First-principles data

Q: What does MACE-MPA-0 (machine-learned potential) give for the Pt-Cu compound PtCu5 (space group R-3m)?
A: The lowest optical-branch frequency at the BZ center (negative for an imaginary mode) is -29.10 1/cm.

Task: estimate the SevenNet-0 (machine-learned potential) result for the yttrium scandium nitride YScN2 (space group P4/mmm) (+1% uniaxial strain parallel to [110]).
Answer: lowest optical-branch frequency at the BZ center (negative for an imaginary mode) 147.2 1/cm